{"formula": "HfRhPd₂", "sg": "P4/mmm", "xc": "r2SCAN", "net magnetization [μB/atom]": 0.0}